rev-vdW-DF2 run on NbWSSe3 (space group #156) finished: a = 3.336 Å, unit-cell parameter c = 12.79 Å
PBE run on ordered AlSb0.5P0.5 (space group #115) finished: a = 4.140 Å, unit-cell parameter c = 5.877 Å